A surface N atom (bonded to 2 H and 2 Si; donating an H bond to Cl; 1.0 Å below the adsorbate-free surface's top heavy atom) beside reacted HCl (split into Cl (with no bond to the surface) and H (on N)) on amorphous Si₃N₄ (NH₂: 4.3 nm⁻², NH: 4.3 nm⁻²) (coverage 0.86 per nm²) was studied in r2SCAN+rVV10 (remark: one small patch, and a learned potential made the glass; the surface is metastable, as it has a lower form; other products may be lower), where its shortest bond length N-H equals 1.02 Å, its longest bond length N-H equals 1.05 Å, its shortest bond length N-Si equals 1.85 Å, its longest bond length N-Si equals 1.86 Å and its hydrogen-bond length from H to its acceptor (donated to Cl) equals 2.10 Å.
Within r2SCAN+rVV10, a surface N atom (bonded to 3 H and Al; accepting an H bond from N, donating an H bond to F, donating 2 H bonds to N; level with the adsorbate-free surface's top heavy atom) beside reacted HF (split into F (on Al) and H (on N)) on AlN(0001), with NH2 on three in four of the top Al atoms and NH3 on the rest (coverage 1.00 per nm²) (remark: the slab has an unscreened polarization field; other products may be lower) is found to have a shortest bond length N-H of 1.02 Å, a longest bond length N-H of 1.05 Å, a bond length N-Al of 1.95 Å, a shortest hydrogen-bond length from H to its acceptor (donated to N) of 1.86 Å, a hydrogen-bond length from H to its acceptor (donated to F) of 2.17 Å and a hydrogen-bond length from H to its acceptor (accepted from N) of 2.38 Å.